Calculations on TiW$_2$ (#227) with MACE-MPA-0 (machine-learned potential) yield an E − E(P-3m1) of 148.0 meV/atom.

Calculations on B3 ZnO with DD-RSH-CAM yield a calculated bandgap of 3.76 eV. Experiment gives it a band gap of 3.27 eV (zinc blende).

Calculations on Ta$_2$Sn (#139) with r2SCAN yield a N(E) within ~0.2 eV of E$_F$ of 0.384 states/eV per atom, a mean carrier speed at the Fermi energy of 5.512 10⁵ m/s, an unscreened plasma energy averaged over polarisation directions of 4.342 eV, a free-carrier plasma energy in the ab plane of 4.133 eV, an unscreened plasma frequency along c of 4.732 eV and an orientation-averaged ρλ product of 16.94 10⁻¹⁶ Ω m².

Calculations on ScInAl2N4 (P-4m2) (+2.4% biaxial strain in the (001) plane) with PBEsol on HSE06 bands + spin-orbit coupling yield an orientation-averaged electron mobility at 300 K of 842.4 cm² V⁻¹ s⁻¹, an average in-plane electron mobility at 300 K (strain plane) of 837.1 cm² V⁻¹ s⁻¹, an electron mobility μ$_e$ normal to the strain plane at 300 K of 853.1 cm² V⁻¹ s⁻¹, a directionally averaged hole mobility at 300 K of 35.01 cm² V⁻¹ s⁻¹, an average hole drift mobility in the plane of strain at 300 K of 39.82 cm² V⁻¹ s⁻¹ and an out-of-plane hole mobility at 300 K (normal to the strain plane) of 25.39 cm² V⁻¹ s⁻¹.

With BEEF-vdW, we obtain for TiCoSi (#129) (at 15 gigapascals) (remark: without LO-TO splitting) a highest optical phonon frequency at Γ of 464 1/cm.

Calculations on AlBP$_2$ (#26) with PBEsol yield a calculated direct gap E$_g$,dir of 0.491 eV.

Calculations on MgWPt$_2$ (#123) with r²SCAN+D3(BJ)-ATM (remark: doubtful) yield a mean carrier speed at the Fermi energy of 5.698 10⁵ m/s.

Calculations on Ag$_2$CdGeTe$_2$Se$_2$ (#5) (biaxial ε$_∥$ = +0.75%, (100) plane) with HSE06 yield a calculated direct gap E$_g$,dir of 0.714 eV, an E$_{strained}$ − E$_{unstrained}$ of 0.466 meV/atom and a half-trace of the in-plane stress tensor (compression negative) of 0.331 GPa.